Computed values

Task: estimate the r2SCAN meta-GGA result for FeCo4Al5 [P4/mmm] (remark: without LO-TO splitting).
Answer: highest Γ-point phonon frequency 409 cm-1

Q: What does r2SCAN meta-GGA give for AgCuLa₂O₂Se₂ [P-4m2] (remark: has imaginary modes; without LO-TO splitting)?
A: The highest Γ-point phonon frequency is 439 cm-1.

Task: estimate the r2SCAN meta-GGA result for Bi₆O₁₆P₂Ti [C2] (remark: without LO-TO splitting).
Answer: highest Γ-point phonon frequency 1104 cm-1

Task: estimate the r2SCAN meta-GGA result for Al₄Ba₃O₉ [P-1] (remark: without LO-TO splitting).
Answer: highest Γ-point phonon frequency 869 cm-1

Q: What does r2SCAN+U give for MgCo2V2O8 [C2/m] (remark: without LO-TO splitting)?
A: The highest Γ-point phonon frequency is 850 cm-1.

Q: What does r2SCAN+U give for AgMn₃O₈ [C2/m] (remark: without LO-TO splitting)?
A: The highest Γ-point phonon frequency is 842 cm-1.

Q: What does r2SCAN meta-GGA give for K3GdF6 [P21/c] (remark: without LO-TO splitting)?
A: The highest Γ-point phonon frequency is 459 cm-1.

Q: What does r2SCAN meta-GGA give for Bi₂CoHf₆ [P-62m] (remark: without LO-TO splitting)?
A: The highest Γ-point phonon frequency is 199 cm-1.

Q: What does r2SCAN meta-GGA give for CuScSe₃Sr [P2₁/m] (remark: without LO-TO splitting)?
A: The highest Γ-point phonon frequency is 264 cm-1.

Q: What does r2SCAN meta-GGA give for Al₂Ca₃N₄ [Pnna] (remark: without LO-TO splitting)?
A: The highest Γ-point phonon frequency is 768 cm-1.

Q: What does r2SCAN meta-GGA give for LaNi2AsN [Cmcm] (remark: without LO-TO splitting)?
A: The highest Γ-point phonon frequency is 524 cm-1.

Task: estimate the r2SCAN meta-GGA result for Ge₃Ru₂ [P-4c2] (remark: has imaginary modes; without LO-TO splitting).
Answer: highest Γ-point phonon frequency 323 cm-1

Task: estimate the r2SCAN+rVV10 result for BaBrSb [P2₁/m] (remark: without LO-TO splitting).
Answer: highest Γ-point phonon frequency 146 cm-1

Task: estimate the r2SCAN+U result for monoclinic FeNbO4 [P2/c] (remark: without LO-TO splitting).
Answer: highest Γ-point phonon frequency 807 cm-1
When it is measured, the highest zone-centre phonon is 818 cm⁻¹ (monoclinic, Ag, highest Raman-active mode, Raman spectroscopy).

Task: estimate the r2SCAN meta-GGA result for σ-Ta2Al [P42/mnm] (remark: without LO-TO splitting).
Answer: highest Γ-point phonon frequency 401 cm-1

Task: estimate the r2SCAN meta-GGA result for SrCuN [Pnma] (remark: without LO-TO splitting).
Answer: highest Γ-point phonon frequency 768 cm-1

Task: estimate the r2SCAN meta-GGA result for LiB(OH)₄ (lithium metaborate dihydrate) [Pbca] (remark: without LO-TO splitting).
Answer: highest Γ-point phonon frequency 3620 cm-1

Task: estimate the r2SCAN+U result for CrCs₂F₆Na [R-3m] (remark: without LO-TO splitting).
Answer: highest Γ-point phonon frequency 563 cm-1

Task: estimate the r2SCAN meta-GGA result for C40 TiSi2 [P6222] (remark: without LO-TO splitting).
Answer: highest Γ-point phonon frequency 395 cm-1

Task: estimate the r2SCAN meta-GGA result for ordered CuGa₀.₅Al₀.₅O₂ [P-3m1] (remark: without LO-TO splitting).
Answer: highest Γ-point phonon frequency 794 cm-1

Q: What does r2SCAN+rVV10 give for Sn5Se4 [P21/c] (remark: without LO-TO splitting)?
A: The highest Γ-point phonon frequency is 202 cm-1.

Q: What does r2SCAN meta-GGA give for Au₃Cs₅H [I4/mcm] (remark: without LO-TO splitting)?
A: The highest Γ-point phonon frequency is 629 cm-1.

Q: What does r2SCAN+rVV10 give for SeS2 [P1] (remark: without LO-TO splitting)?
A: The highest Γ-point phonon frequency is 461 cm-1.

Task: estimate the r2SCAN+rVV10 result for KHgI₃ (potassium triiodomercurate) [Pna2₁] (remark: without LO-TO splitting).
Answer: highest Γ-point phonon frequency 150 cm-1